Simulation summary

rev-vdW-DF2 gives WMo2Se6 in P3m1 a mean atomic volume of 20.6 Å3/atom.
MACE-MPA-0 (machine-learned potential) predicts that RhIrO$_4$ in Cmmm (+0.8% axial strain in the [001] direction) has a mean atomic volume of 11.1 Å3/atom.